Relaxed structures from a DFT study of Si2Cl6 adsorbed on chlorinated rutile TiO2(110), with 2.6 terminal Cl and 2.6 bridging Cl per nm²

They can include metastable forms and reference structures, such as a clean host or a free molecule. Learned potentials proposed many of the starting structures, and made any amorphous part.

A slab (Cl12H12O75Si2Ti36), relaxed in r2SCAN+rVV10 with the first 54 atoms held:
137
Lattice="10.9719 0 0 3.3121 10.4601 0 0 0 32" pbc="T T F"
H 0.694 0.504 5
H 3.074 2.247 5
H 5.455 3.991 5
H 7.835 5.734 5
H 10.216 7.477 5
H 12.597 9.221 5
H 6.2 1.511 5.433
O 2.484 1.582 5.391
O 4.865 3.325 5.391
H 8.581 3.255 5.433
H 10.962 4.998 5.433
O 7.245 5.068 5.391
H 2.371 6.741 5.433
O 9.626 6.812 5.391
H 4.751 8.485 5.433
O 12.007 8.555 5.391
H 7.132 10.228 5.433
O 3.415 10.299 5.391
O 6.676 0.872 6.001
O 9.057 2.615 6.001
O 11.438 4.358 6.001
O 2.846 6.102 6.001
O 5.227 7.845 6.001
O 7.608 9.588 6.001
Ti 0 0 7.27
Ti 5.486 0 7.27
O 9.032 0.152 7.27
O 4.321 1.591 7.27
Ti 2.381 1.743 7.27
Ti 7.867 1.743 7.27
O 11.413 1.895 7.27
O 6.701 3.335 7.27
Ti 4.761 3.487 7.27
Ti 10.247 3.487 7.27
O 2.821 3.639 7.27
O 9.082 5.078 7.27
Ti 1.656 5.23 7.27
Ti 7.142 5.23 7.27
O 5.202 5.382 7.27
O 11.463 6.821 7.27
Ti 4.037 6.973 7.27
Ti 9.523 6.973 7.27
O 7.583 7.125 7.27
O 2.871 8.565 7.27
Ti 6.417 8.717 7.27
Ti 11.903 8.717 7.27
O 9.963 8.869 7.27
O 5.252 10.308 7.27
O 6.676 0.872 8.538
O 9.057 2.615 8.538
O 11.438 4.358 8.538
O 2.846 6.102 8.538
O 5.227 7.845 8.538
O 7.608 9.588 8.538
O 0.032 0.002 9.267
O 2.417 1.745 9.301
O 4.763 3.457 9.297
O 7.164 5.218 9.278
O 9.544 6.969 9.287
O 11.909 8.702 9.275
Ti 5.909 4.312 10.445
Ti 13.108 9.581 10.358
O 8.63 0.709 10.528
Ti 1.304 0.921 10.495
O 10.999 2.452 10.539
O 7.138 2.751 10.546
O 2.418 4.204 10.545
O 9.503 4.487 10.543
O 4.801 5.947 10.527
Ti 8.364 6.11 10.489
O 11.895 6.248 10.533
O 7.182 7.687 10.533
O 3.297 7.994 10.531
O 9.567 9.437 10.544
Ti 7.614 9.581 10.531
O 5.689 9.732 10.541
Ti 6.686 0.856 10.573
O 4.766 1.009 10.574
Ti 9.074 2.614 10.55
Ti 11.464 4.341 10.595
Ti 2.854 6.102 10.559
Ti 10.667 7.777 10.602
Ti 3.601 2.628 10.734
Ti 5.235 7.829 10.651
O 2.385 1.722 11.846
O 4.803 3.501 11.839
O 7.166 5.216 11.778
O 9.536 6.958 11.813
O 11.924 8.722 11.805
O 14.277 10.443 11.771
O 11.461 4.368 12.502
O 2.855 6.1 12.502
O 5.233 7.838 12.542
O 7.615 9.569 12.508
O 6.718 0.872 12.584
O 9.062 2.587 12.569
Ti 7.163 5.226 13.549
Ti 3.331 10.45 13.538
Ti 11.891 8.728 13.599
Ti 7.89 1.754 13.698
O 11.409 1.861 13.815
O 9.082 5.074 13.84
O 5.264 5.396 13.803
Ti 3.938 6.903 13.816
O 7.583 7.084 13.836
O 2.871 8.581 13.845
Ti 6.48 8.733 13.812
O 9.995 8.859 13.849
O 5.22 10.275 13.817
O 9.06 0.134 13.877
O 4.341 1.601 13.88
O 6.751 3.345 13.857
O 2.854 3.599 13.869
Ti 10.396 3.58 13.854
O 11.479 6.866 13.891
Ti 8.686 10.407 13.89
Ti 2.371 1.727 14.044
Ti 4.783 3.515 14.035
Ti 1.698 5.232 13.964
Ti 9.543 6.962 14.063
O 11.475 4.363 15.03
O 2.878 6.093 15.025
O 7.585 9.561 15
Cl 6.676 0.787 15.66
Cl 9.124 2.636 15.65
Cl 5.243 7.83 15.661
Cl 4.879 3.688 16.243
Cl 2.237 1.605 16.25
Cl 9.457 6.951 16.273
Cl 12.719 9.011 16.668
Cl 12.222 5.103 18.003
Si 12.422 8.63 18.675
Cl 4.191 6.411 18.823
Cl 10.464 8.887 19.126
Si 2.189 6.472 19.157
Cl 13.553 9.967 19.701
Cl 12.778 6.116 21.123

A slab (Cl12H12O75Si2Ti36), relaxed in r2SCAN+rVV10 with the first 54 atoms held:
137
Lattice="10.9719 0 0 3.3121 10.4601 0 0 0 32" pbc="T T F"
H 0.694 0.504 5
H 3.074 2.247 5
H 5.455 3.991 5
H 7.835 5.734 5
H 10.216 7.477 5
H 12.597 9.221 5
H 6.2 1.511 5.433
O 2.484 1.582 5.391
O 4.865 3.325 5.391
H 8.581 3.255 5.433
H 10.962 4.998 5.433
O 7.245 5.068 5.391
H 2.371 6.741 5.433
O 9.626 6.812 5.391
H 4.751 8.485 5.433
O 12.007 8.555 5.391
H 7.132 10.228 5.433
O 3.415 10.299 5.391
O 6.676 0.872 6.001
O 9.057 2.615 6.001
O 11.438 4.358 6.001
O 2.846 6.102 6.001
O 5.227 7.845 6.001
O 7.608 9.588 6.001
Ti 0 0 7.27
Ti 5.486 0 7.27
O 9.032 0.152 7.27
O 4.321 1.591 7.27
Ti 2.381 1.743 7.27
Ti 7.867 1.743 7.27
O 11.413 1.895 7.27
O 6.701 3.335 7.27
Ti 4.761 3.487 7.27
Ti 10.247 3.487 7.27
O 2.821 3.639 7.27
O 9.082 5.078 7.27
Ti 1.656 5.23 7.27
Ti 7.142 5.23 7.27
O 5.202 5.382 7.27
O 11.463 6.821 7.27
Ti 4.037 6.973 7.27
Ti 9.523 6.973 7.27
O 7.583 7.125 7.27
O 2.871 8.565 7.27
Ti 6.417 8.717 7.27
Ti 11.903 8.717 7.27
O 9.963 8.869 7.27
O 5.252 10.308 7.27
O 6.676 0.872 8.538
O 9.057 2.615 8.538
O 11.438 4.358 8.538
O 2.846 6.102 8.538
O 5.227 7.845 8.538
O 7.608 9.588 8.538
O 0.03 0.001 9.268
O 2.416 1.745 9.3
O 4.763 3.457 9.296
O 7.163 5.218 9.277
O 9.546 6.969 9.288
O 11.908 8.703 9.278
Ti 5.908 4.312 10.445
Ti 13.11 9.575 10.363
O 8.629 0.709 10.53
Ti 1.298 0.925 10.492
O 10.999 2.453 10.538
O 7.138 2.751 10.545
O 2.417 4.204 10.544
O 9.503 4.488 10.543
O 4.8 5.947 10.526
Ti 8.362 6.114 10.485
O 11.894 6.248 10.533
O 7.182 7.688 10.532
O 3.297 7.994 10.53
O 9.566 9.437 10.545
Ti 7.611 9.59 10.531
O 5.688 9.733 10.54
Ti 6.695 0.853 10.574
O 4.766 1.01 10.573
Ti 9.072 2.618 10.551
Ti 11.464 4.345 10.596
Ti 2.854 6.1 10.556
Ti 5.238 7.83 10.646
Ti 10.667 7.782 10.61
Ti 3.602 2.624 10.732
O 2.384 1.722 11.845
O 4.803 3.501 11.837
O 7.167 5.213 11.775
O 9.533 6.96 11.815
O 11.924 8.72 11.814
O 14.274 10.449 11.772
O 11.46 4.369 12.503
O 2.851 6.101 12.496
O 5.234 7.839 12.536
O 7.615 9.573 12.506
O 6.721 0.871 12.585
O 9.063 2.584 12.571
Ti 7.163 5.226 13.546
Ti 3.329 10.452 13.538
Ti 11.898 8.719 13.616
Ti 7.89 1.754 13.701
O 11.409 1.864 13.817
O 9.081 5.077 13.845
O 5.265 5.396 13.795
Ti 3.942 6.902 13.805
O 7.575 7.086 13.821
O 2.88 8.581 13.83
Ti 6.477 8.739 13.806
O 5.219 10.278 13.815
O 9.062 0.13 13.895
O 4.342 1.603 13.878
O 6.751 3.344 13.856
O 2.855 3.601 13.865
Ti 10.395 3.583 13.859
O 11.47 6.861 13.902
O 9.996 8.862 13.852
Ti 8.688 10.408 13.892
Ti 2.371 1.73 14.039
Ti 4.784 3.514 14.033
Ti 1.698 5.233 13.961
Ti 9.532 6.97 14.062
O 11.479 4.363 15.033
O 2.882 6.094 15.015
O 7.584 9.562 14.997
Cl 6.67 0.794 15.661
Cl 9.123 2.639 15.653
Cl 5.239 7.831 15.655
Cl 2.244 1.613 16.248
Cl 4.88 3.7 16.241
Cl 9.383 6.977 16.271
Cl 12.507 8.849 16.626
Cl 12.283 5.716 17.881
Si 12.496 7.673 18.334
Cl 4.848 6.51 18.944
Cl 4.354 9.8 18.896
Si 3.569 8.007 19.434
Cl 10.947 8.314 19.477
Cl 3.23 7.974 21.439

A slab (Cl12H12O75Si2Ti36), relaxed in r2SCAN+rVV10 with the first 54 atoms held:
137
Lattice="10.9719 0 0 3.3121 10.4601 0 0 0 32" pbc="T T F"
H 0.694 0.504 5
H 3.074 2.247 5
H 5.455 3.991 5
H 7.835 5.734 5
H 10.216 7.477 5
H 12.597 9.221 5
H 6.2 1.511 5.433
O 2.484 1.582 5.391
O 4.865 3.325 5.391
H 8.581 3.255 5.433
H 10.962 4.998 5.433
O 7.245 5.068 5.391
H 2.371 6.741 5.433
O 9.626 6.812 5.391
H 4.751 8.485 5.433
O 12.007 8.555 5.391
H 7.132 10.228 5.433
O 3.415 10.299 5.391
O 6.676 0.872 6.001
O 9.057 2.615 6.001
O 11.438 4.358 6.001
O 2.846 6.102 6.001
O 5.227 7.845 6.001
O 7.608 9.588 6.001
Ti 0 0 7.27
Ti 5.486 0 7.27
O 9.032 0.152 7.27
O 4.321 1.591 7.27
Ti 2.381 1.743 7.27
Ti 7.867 1.743 7.27
O 11.413 1.895 7.27
O 6.701 3.335 7.27
Ti 4.761 3.487 7.27
Ti 10.247 3.487 7.27
O 2.821 3.639 7.27
O 9.082 5.078 7.27
Ti 1.656 5.23 7.27
Ti 7.142 5.23 7.27
O 5.202 5.382 7.27
O 11.463 6.821 7.27
Ti 4.037 6.973 7.27
Ti 9.523 6.973 7.27
O 7.583 7.125 7.27
O 2.871 8.565 7.27
Ti 6.417 8.717 7.27
Ti 11.903 8.717 7.27
O 9.963 8.869 7.27
O 5.252 10.308 7.27
O 6.676 0.872 8.538
O 9.057 2.615 8.538
O 11.438 4.358 8.538
O 2.846 6.102 8.538
O 5.227 7.845 8.538
O 7.608 9.588 8.538
O 0.028 -0.001 9.28
O 2.41 1.74 9.305
O 4.76 3.453 9.288
O 7.166 5.219 9.268
O 9.552 6.972 9.285
O 11.916 8.708 9.287
Ti 5.909 4.31 10.433
Ti 13.114 9.578 10.388
O 8.63 0.708 10.53
Ti 1.288 0.922 10.506
O 11 2.451 10.536
Ti 9.072 2.62 10.549
O 7.139 2.75 10.544
O 2.419 4.203 10.541
O 9.505 4.488 10.544
O 4.8 5.948 10.524
Ti 8.361 6.122 10.475
O 11.893 6.247 10.533
O 7.181 7.687 10.531
O 3.297 7.994 10.532
O 9.566 9.436 10.54
Ti 7.611 9.59 10.528
O 5.688 9.733 10.54
Ti 6.698 0.847 10.573
O 4.766 1.009 10.571
Ti 11.463 4.344 10.595
Ti 2.858 6.095 10.557
Ti 5.232 7.836 10.649
Ti 10.68 7.784 10.606
Ti 3.598 2.618 10.72
O 7.163 5.213 11.749
O 4.803 3.502 11.821
O 9.534 6.965 11.809
O 11.923 8.719 11.831
O 3.308 10.448 11.811
O 2.384 1.722 11.851
O 11.471 4.353 12.5
O 2.844 6.111 12.496
O 5.215 7.86 12.538
O 7.613 9.575 12.504
O 6.728 0.854 12.577
O 9.085 2.561 12.566
Ti 7.162 5.224 13.517
Ti 11.889 8.719 13.639
Ti 3.33 10.447 13.594
Ti 7.894 1.751 13.687
O 5.262 5.4 13.747
O 4.367 1.606 13.84
O 6.753 3.339 13.795
O 2.87 3.61 13.841
O 9.083 5.064 13.766
Ti 3.938 6.901 13.808
O 7.568 7.087 13.76
Ti 6.479 8.737 13.803
O 9.051 0.129 13.908
O 11.422 1.861 13.877
Ti 10.406 3.568 13.857
O 11.458 6.847 13.893
O 2.869 8.576 13.88
O 9.989 8.848 13.87
O 5.225 10.28 13.858
Ti 8.696 10.398 13.886
Ti 2.406 1.736 14.025
Ti 4.799 3.521 13.989
Ti 1.698 5.229 13.959
Ti 9.519 6.938 14.014
O 11.476 4.366 15.033
O 2.886 6.08 15.016
O 7.588 9.558 14.994
Cl 9.053 2.727 15.638
Cl 6.67 0.8 15.658
Cl 5.29 7.76 15.656
Cl 2.496 1.737 16.232
Cl 4.995 3.752 16.197
Cl 9.213 6.792 16.217
Cl 11.94 8.257 16.586
Cl 10.984 0.079 16.693
Si 13.063 9.405 17.85
Cl 3.51 6.171 18.387
Cl 8.543 0.17 18.918
Si 3.35 7.996 19.244
Cl 5.184 8.829 19.498
Cl 13.375 7.841 21.034

A slab (Cl12H12O75Si2Ti36), relaxed in r2SCAN+rVV10 with the first 54 atoms held:
137
Lattice="10.9719 0 0 3.3121 10.4601 0 0 0 32" pbc="T T F"
H 0.694 0.504 5
H 3.074 2.247 5
H 5.455 3.991 5
H 7.835 5.734 5
H 10.216 7.477 5
H 12.597 9.221 5
H 6.2 1.511 5.433
O 2.484 1.582 5.391
O 4.865 3.325 5.391
H 8.581 3.255 5.433
H 10.962 4.998 5.433
O 7.245 5.068 5.391
H 2.371 6.741 5.433
O 9.626 6.812 5.391
H 4.751 8.485 5.433
O 12.007 8.555 5.391
H 7.132 10.228 5.433
O 3.415 10.299 5.391
O 6.676 0.872 6.001
O 9.057 2.615 6.001
O 11.438 4.358 6.001
O 2.846 6.102 6.001
O 5.227 7.845 6.001
O 7.608 9.588 6.001
Ti 0 0 7.27
Ti 5.486 0 7.27
O 9.032 0.152 7.27
O 4.321 1.591 7.27
Ti 2.381 1.743 7.27
Ti 7.867 1.743 7.27
O 11.413 1.895 7.27
O 6.701 3.335 7.27
Ti 4.761 3.487 7.27
Ti 10.247 3.487 7.27
O 2.821 3.639 7.27
O 9.082 5.078 7.27
Ti 1.656 5.23 7.27
Ti 7.142 5.23 7.27
O 5.202 5.382 7.27
O 11.463 6.821 7.27
Ti 4.037 6.973 7.27
Ti 9.523 6.973 7.27
O 7.583 7.125 7.27
O 2.871 8.565 7.27
Ti 6.417 8.717 7.27
Ti 11.903 8.717 7.27
O 9.963 8.869 7.27
O 5.252 10.308 7.27
O 6.676 0.872 8.538
O 9.057 2.615 8.538
O 11.438 4.358 8.538
O 2.846 6.102 8.538
O 5.227 7.845 8.538
O 7.608 9.588 8.538
O 0.031 0.001 9.267
O 2.418 1.744 9.3
O 4.764 3.456 9.297
O 7.163 5.217 9.279
O 9.546 6.968 9.287
O 11.91 8.702 9.276
Ti 5.911 4.309 10.446
Ti 13.112 9.573 10.36
O 8.629 0.708 10.529
Ti 1.297 0.928 10.493
O 10.999 2.453 10.538
O 7.138 2.751 10.547
O 2.417 4.202 10.543
O 9.503 4.488 10.543
O 4.801 5.946 10.526
Ti 8.359 6.117 10.488
O 11.895 6.247 10.534
O 7.182 7.687 10.53
O 3.298 7.993 10.532
O 9.566 9.437 10.544
Ti 7.61 9.591 10.531
O 5.688 9.732 10.541
Ti 6.699 0.847 10.572
O 4.766 1.009 10.574
Ti 9.071 2.621 10.552
Ti 11.463 4.345 10.597
Ti 2.858 6.095 10.556
Ti 5.237 7.831 10.648
Ti 10.667 7.776 10.607
Ti 3.603 2.622 10.733
O 2.384 1.722 11.845
O 4.802 3.501 11.839
O 7.168 5.218 11.779
O 9.533 6.96 11.815
O 11.923 8.723 11.807
O 14.277 10.448 11.77
O 11.461 4.365 12.504
O 2.854 6.095 12.495
O 5.24 7.836 12.539
O 7.614 9.565 12.509
O 6.718 0.87 12.584
O 9.063 2.589 12.571
Ti 3.33 10.452 13.536
Ti 7.165 5.226 13.55
Ti 11.898 8.722 13.605
Ti 7.889 1.756 13.697
O 11.411 1.862 13.819
O 9.084 5.075 13.848
O 5.265 5.394 13.797
Ti 3.94 6.901 13.805
O 7.586 7.084 13.847
O 2.877 8.579 13.827
Ti 6.479 8.735 13.815
O 5.219 10.272 13.817
O 9.061 0.134 13.878
O 4.34 1.6 13.877
O 6.752 3.346 13.856
O 2.854 3.597 13.87
Ti 10.399 3.579 13.864
O 11.479 6.864 13.889
O 9.997 8.86 13.857
Ti 8.69 10.403 13.89
Ti 2.375 1.724 14.046
Ti 4.782 3.514 14.03
Ti 1.698 5.23 13.961
Ti 9.543 6.962 14.073
O 11.479 4.366 15.037
O 2.88 6.094 15.014
O 7.585 9.562 15.001
Cl 6.661 0.806 15.657
Cl 9.125 2.631 15.653
Cl 5.234 7.82 15.659
Cl 4.876 3.697 16.241
Cl 2.239 1.595 16.253
Cl 9.482 6.95 16.286
Cl 12.549 9.139 16.61
Cl 2.376 6.314 18.213
Si 12.738 8.225 18.454
Cl 5.186 9.212 18.931
Cl 10.457 1.017 19.367
Cl 10.941 8.3 19.391
Si 3.308 9.527 19.628
Cl 3.213 9.034 21.597

A slab (Cl12H12O75Si2Ti36), relaxed in r2SCAN+rVV10 with the first 54 atoms held:
137
Lattice="10.9719 0 0 3.3121 10.4601 0 0 0 32" pbc="T T F"
H 0.694 0.504 5
H 3.074 2.247 5
H 5.455 3.991 5
H 7.835 5.734 5
H 10.216 7.477 5
H 12.597 9.221 5
H 6.2 1.511 5.433
O 2.484 1.582 5.391
O 4.865 3.325 5.391
H 8.581 3.255 5.433
H 10.962 4.998 5.433
O 7.245 5.068 5.391
H 2.371 6.741 5.433
O 9.626 6.812 5.391
H 4.751 8.485 5.433
O 12.007 8.555 5.391
H 7.132 10.228 5.433
O 3.415 10.299 5.391
O 6.676 0.872 6.001
O 9.057 2.615 6.001
O 11.438 4.358 6.001
O 2.846 6.102 6.001
O 5.227 7.845 6.001
O 7.608 9.588 6.001
Ti 0 0 7.27
Ti 5.486 0 7.27
O 9.032 0.152 7.27
O 4.321 1.591 7.27
Ti 2.381 1.743 7.27
Ti 7.867 1.743 7.27
O 11.413 1.895 7.27
O 6.701 3.335 7.27
Ti 4.761 3.487 7.27
Ti 10.247 3.487 7.27
O 2.821 3.639 7.27
O 9.082 5.078 7.27
Ti 1.656 5.23 7.27
Ti 7.142 5.23 7.27
O 5.202 5.382 7.27
O 11.463 6.821 7.27
Ti 4.037 6.973 7.27
Ti 9.523 6.973 7.27
O 7.583 7.125 7.27
O 2.871 8.565 7.27
Ti 6.417 8.717 7.27
Ti 11.903 8.717 7.27
O 9.963 8.869 7.27
O 5.252 10.308 7.27
O 6.676 0.872 8.538
O 9.057 2.615 8.538
O 11.438 4.358 8.538
O 2.846 6.102 8.538
O 5.227 7.845 8.538
O 7.608 9.588 8.538
O 2.408 1.735 9.297
O 4.761 3.457 9.274
O 7.166 5.215 9.253
O 9.563 6.98 9.276
O 11.915 8.705 9.289
O 3.331 10.454 9.282
Ti 5.918 4.311 10.418
Ti 8.404 6.135 10.437
Ti 13.08 9.557 10.446
O 8.63 0.719 10.53
Ti 1.259 0.903 10.487
O 11.007 2.461 10.534
Ti 9.081 2.612 10.542
O 7.143 2.752 10.537
O 2.423 4.211 10.541
O 9.519 4.492 10.541
O 4.796 5.947 10.522
O 7.166 7.686 10.522
O 3.302 7.981 10.533
O 9.559 9.438 10.541
Ti 7.624 9.583 10.524
O 5.677 9.72 10.535
Ti 6.693 0.862 10.558
O 4.763 1.009 10.551
Ti 11.464 4.356 10.578
Ti 2.86 6.089 10.557
O 11.907 6.242 10.553
Ti 5.237 7.841 10.557
Ti 3.583 2.599 10.708
Ti 10.73 7.837 10.694
O 7.151 5.222 11.723
O 2.373 1.735 11.836
O 4.799 3.497 11.803
O 9.521 6.948 11.796
O 11.937 8.718 11.828
O 3.327 10.444 11.813
O 9.113 2.582 12.548
O 11.505 4.365 12.526
O 7.597 9.59 12.474
O 6.715 0.861 12.552
O 2.868 6.103 12.571
O 5.177 7.843 12.553
Ti 7.158 5.22 13.483
Ti 3.322 10.441 13.605
Ti 7.892 1.758 13.66
O 6.776 3.339 13.707
O 9.074 5.052 13.737
Ti 4.026 6.955 13.704
O 7.554 7.096 13.691
O 9.062 0.156 13.824
O 4.333 1.593 13.785
Ti 10.38 3.555 13.814
O 5.242 5.397 13.769
O 11.448 6.805 13.836
Ti 6.501 8.785 13.79
O 9.946 8.837 13.755
Ti 8.722 10.409 13.841
O 11.415 1.867 13.859
Ti 4.788 3.495 13.913
O 2.874 3.658 13.875
O 2.889 8.562 13.871
Ti 11.879 8.719 13.88
O 5.24 10.29 13.851
Ti 2.393 1.748 14.028
Ti 12.601 5.233 13.985
Ti 9.476 6.95 13.966
O 11.471 4.358 15.031
O 7.608 9.56 14.97
O 2.835 6.176 15.29
Cl 6.659 0.825 15.589
Cl 9.06 2.711 15.611
Cl 5.362 7.717 15.615
Cl 5.134 3.515 16.091
Cl 11.692 8.695 16.118
Cl 2.464 1.767 16.223
Cl 9.133 6.812 16.155
Cl 14.244 10.413 16.549
Si 2.786 6.541 16.931
Cl 12.016 5.812 17.679
Si 3.197 8.737 17.788
Cl 4.194 5.589 18.066
Cl 4.99 8.83 18.761
Cl 12.759 9.103 19.212
